Computed values

crystal; symmetry; system; method; remark; result
hexagonal Zr2Co3Al(10-10); P63/mmc; 13.1 Å thick film; r2SCAN+rVV10; -; DOS within ~0.2 eV of E_F 0.918 states/eV per atom
orthorhombic Pt3Ag7(110); Pmm2; 9.2 Å thick film; vdW-DF-cx; doubtful; DOS within ~0.2 eV of E_F 0.531 states/eV per atom
mu-Nb7Fe6(10-11); -; 8.4 Å thick film; DFT-r2SCAN; -; "DOS within ~0.2 eV of E_F 0.941 states/eV per atom; degree of spin polarisation around E_F -6.81 %; highest spin moment of any atom 3.072 μ_B"
tetragonal NpAsS; P4/nmm; -; DFT (LDA); -; "DOS within ~0.2 eV of E_F 1.824 states/eV per atom; degree of spin polarisation around E_F 84.16 %; highest spin moment of any atom 3.149 μ_B"
Ca4Pt2Pd; -; (0001)-oriented film, thickness: approx. 8 Å, indexing: ordered cell; DFT-r2SCAN; -; DOS within ~0.2 eV of E_F 0.336 states/eV per atom
monoclinic Y3Cu4Si2(001); C2/m; 23.0 Å thick film; DFT-PBEsol; doubtful: the cells may differ in a second way, such as a distortion that only some of them made, so their differences needn't come from the stated change; DOS within ~0.2 eV of E_F 0.503 states/eV per atom
α-Ti; P63/mmc; (10-11) surface, 15.4 Å film; HISS; -; DOS within ~0.2 eV of E_F 0.568 states/eV per atom
hexagonal BaZn(10-10); P63/mmc; 12.0 Å thick film; AM05; -; DOS within ~0.2 eV of E_F 0.689 states/eV per atom
monoclinic Nb2WMo6(100); C2/m; 18.2 Å thick film; DFT-PBEsol; -; DOS within ~0.2 eV of E_F 0.703 states/eV per atom
orthorhombic BaAg(010); Pnma; 9.7 Å thick film; DFT (LDA); -; DOS within ~0.2 eV of E_F 0.741 states/eV per atom
Au2GaSn2; Cmc21; (010) surface, 19.4 Å film; DFT-HSE06; -; DOS within ~0.2 eV of E_F 0.235 states/eV per atom
HfZrCS; R3m; (11-20) surface, 8.4 Å film; HISS; -; DOS within ~0.2 eV of E_F 0.246 states/eV per atom
monoclinic NiV2S4(010); C2/m; 4.8 Å thick film; DFT (LDA); -; DOS within ~0.2 eV of E_F 0.598 states/eV per atom
Ta3WMo; C2/m; (110) surface, 8.6 Å film; DFT-PBEsol; -; DOS within ~0.2 eV of E_F 0.848 states/eV per atom
PdAgZnIn; F-43m; (110) surface, 6.8 Å film; DFT-PBEsol; -; DOS within ~0.2 eV of E_F 0.430 states/eV per atom
tetragonal Y5Te(110); P4/mmm; 5.4 Å thick film; N12; -; DOS within ~0.2 eV of E_F 1.535 states/eV per atom
tetragonal CaRuCoAs2(100); I-4m2; 4.0 Å thick film; DFT-HSE06; -; "DOS within ~0.2 eV of E_F 0.390 states/eV per atom; degree of spin polarisation around E_F 30.60 %; highest spin moment of any atom 1.505 μ_B"
IrAu2Zn5; I4/mmm; (100) surface, 10.0 Å film; DFT-HSE06; -; DOS within ~0.2 eV of E_F 0.205 states/eV per atom
hexagonal Mg3La3Pt2Pd; P-62m; -; DFT-PBEsol; -; "DOS within ~0.2 eV of E_F 0.724 states/eV per atom; arithmetic mean of the Voigt and Reuss shear moduli 27.55 GPa; Young's modulus E in the Hill approximation 73.66 GPa; single-crystal elastic constant C11 103.1 GPa; single-crystal elastic constant C12 51.60 GPa; single-crystal elastic constant C13 65.47 GPa"
monoclinic Fe3PdNi6(010); P21/m; 8.1 Å thick film; DFT-HSE06; -; "DOS within ~0.2 eV of E_F 0.243 states/eV per atom; degree of spin polarisation around E_F -4.16 %; highest spin moment of any atom 3.423 μ_B"
tetragonal Sc3CoZn2(110); P4/mmm; 4.5 Å thick film; DFT-r2SCAN; -; "DOS within ~0.2 eV of E_F 0.694 states/eV per atom; degree of spin polarisation around E_F 31.85 %; highest spin moment of any atom 1.239 μ_B"
hexagonal La3FeGa3Ge2(10-10); P-62m; 18.5 Å thick film; HSE03; -; DOS within ~0.2 eV of E_F 0.233 states/eV per atom
ZrIrSi; -; (100)-oriented film, thickness ~13 Å, Pb replacing the outermost Si atoms; MS-B86bl; -; DOS within ~0.2 eV of E_F 0.722 states/eV per atom
Sc5PtIn4; P4/mmm; -; DFT-HSE06; -; DOS within ~0.2 eV of E_F 0.513 states/eV per atom